B1WC run on SiC (space group P42/mnm) finished: calculated Eg = 2.96 eV; vs experiment: SiC (6H, P63mc): band gap 3.0 eV (300 K)
r2SCAN run on RbCsGeBr4 (space group I4mm, no. 107), -2% biaxial strain in the (110) plane finished: calculated Eg = 1.28 eV
PBEsol run on HgBe4S5 (space group I-4m2), -1% uniaxial strain along [110] finished: calculated Eg = 2.06 eV
LDA run on LiSnSb (space group P3m1) finished: calculated Eg = 0.00 eV